Formula, Symmetry, System, Functional, Remark, Result
IrLu3, Pnma, "structure optimized with r2SCAN, axes chosen so that b > a > c", HSE06 + Boltzmann transport with a constant mean free path, the same calculation in r2SCAN missed its lab check; the mean Hall coefficient's sign depends on the scattering that is assumed, "ordinary Hall effect (OHE) coefficient in a weak a-axis magnetic field at 295 K (negative for electrons) -6.74 ×10⁻¹⁰ m³/C; normal Hall coefficient at 295 K (low field along b, negative for n-type conduction) 3.44 ×10⁻¹⁰ m³/C; ordinary weak-field Hall coefficient at 295 K with the field along the c axis (negative for electron-like carriers) -3.06 ×10⁻¹⁰ m³/C; directional mean of the ordinary Hall coefficient for ω_cτ ≪ 1 at 295 K (R_H < 0 for electrons) -2.12 ×10⁻¹⁰ m³/C"
dissociation of adsorbed Ta(NH)Br5 to adsorbed TaBr5 and NH on N-terminated ε-TaN(10-11), -, -, harmonic transition-state theory on rev-vdW-DF2, "this method missed its lab check on barriers; only an estimate, as no saddle converged; a reactant or product has no intact minimum; further bonds break past the saddle", "200 °C forward rate constant, log10(k/s⁻¹) 6.3; 300 °C forward rate constant, log10(k/s⁻¹) 7.4; 400 °C forward rate constant, log10(k/s⁻¹) 8.1"